Within PBEsol, a 6-atom aluminum cluster supported on β-Si3N4(10-10) bearing 4.5 NH2 and 4.5 NH per square nanometre (lowest form found, unreacted with the surface) (remark: the same calculation in r2SCAN+rVV10 missed its lab check; a cluster changed between flat and heaped in this method; the flat form isn't level) is found to have a formation energy per atom relative to the bulk metal of 1.20 eV, an energy released per atom on forming the adsorbed cluster from free gas-phase atoms (positive if exothermic) of 2.61 eV, a reaction energy for dissociation into adsorbed fragments of 4 and 2 atoms of 2.15 eV and a reaction energy for dissociation into adsorbed fragments of 3 and 3 atoms of 2.11 eV.